* CdV2O4 (Fd-3m): r2SCAN meta-GGA density 5.64 g/cm³, energy above competing phases 33 meV/atom, cohesive energy 5.37 eV/atom; vs measured: density 5500 kg/m³
* Al2Ag2Te3Se (C2, No. 5): r2SCAN meta-GGA bulk modulus 49 GPa